Computed values

r²SCAN+rVV10 predicts that the (100) face of Li2Ca4SbAsO2 (P4/mmm) (remark: may be polar) has a γ_surf of 1.1 J m-2. r²SCAN predicts that the (10-1) face of Nb19Ge5 (P2/m) has a γ_surf of 2.2 J m-2. r²SCAN predicts that the (111) face of In4AsSe3 (Pm-3m) has a γ_surf of 0.3 J m-2. r²SCAN predicts that the (100) surface of Ba2InTaO6 (Fm-3m) has a γ_surf of 1.2 J m-2.